First-principles data

triclinic Ru2Bi4O11 (space group P-1, #2) / r2SCAN meta-GGA / rms displacement at 298 K (O, a) 0.091 Å / rms displacement at 298 K (O, b) 0.087 Å / rms displacement at 298 K (O, c) 0.099 Å